Ag$_2$HgSiSe$_4$ in Pmn2$_1$, no. 31, in the unit cell of Ag$_2$HgSiS$_4$ by DFT-r2SCAN (remark: without LO-TO splitting) => maximum zone-center phonon frequency (no LO-TO splitting) 474 cm-1
MnCu$_4$In in F-43m, no. 216, +2% [110] uniaxial strain by DFT-r2SCAN => total magnetic moment per atom 0.70 Bohr magnetons per atom
Cd$_4$Zn$_3$S$_5$Te$_2$ in R3m, no. 160, external pressure of 3 GPa by DFT-HSE06 => computed smallest direct gap 0.455 eV
Y$_2$ZnPd$_3$ in R-3m, no. 166 by PET-OMat-S (machine-learned potential) (remark: without LO-TO splitting) => maximum zone-center phonon frequency (no LO-TO splitting) 243 cm-1
Sn2S3Te in P3m1, on the lattice of Zr2S3Te by r²SCAN+rVV10 => lowest Γ-point phonon frequency excluding acoustic modes (imaginary reported as negative) 24.97 cm-1
HgMg$_3$Se$_3$Te in P3m1, no. 156 by DFT-HSE06 (remark: without LO-TO splitting) => maximum zone-center phonon frequency (no LO-TO splitting) 293 cm-1
HfPS in P4/nmm, no. 129 by DFT-PBEsol => lowest Γ-point phonon frequency excluding acoustic modes (imaginary reported as negative) 74.96 cm-1, basal-plane resistivity due to electron-phonon scattering at 300 K 20.48 uOhm cm, ρ$_{ph}$(300 K) along c 126.2 uOhm cm, electron-phonon mass enhancement parameter λ 0.586, electron mean free path (EMFP) at 300 K 5.527 nm
AcLaTl$_2$Se$_4$ in P2/m, no. 10 by optB86b-vdW => directional harmonic mean hole mass ⟨1/m$_h$*⟩⁻¹ 0.348 m₀
NbSe$_2$H in R3m, no. 160 by HSE06+D3(BJ) => computed smallest direct gap 2.316 eV
CoAuIn$_3$ in P3m1, no. 156 by DFT-PBEsol => computed energy band gap 0.00 eV
Zr2Si2TeSe in P4mm, -2% biaxial strain in the (110) plane by PET-OMAD-S (machine-learned potential) (remark: without LO-TO splitting) => maximum zone-center phonon frequency (no LO-TO splitting) 349 cm-1
TaCoCu$_4$ in F-43m, no. 216 by DFT-r2SCAN (remark: doubtful: a missing or small moment may come from starting with too little spin, or none) => heat of formation 0.12 eV/atom